Calculations on ordered GaP0.5Sb0.5 in P-4m2 (-2.4% biaxial strain in the (001) plane) with PBE yield a strain normal to the (001) plane of 1.922 %.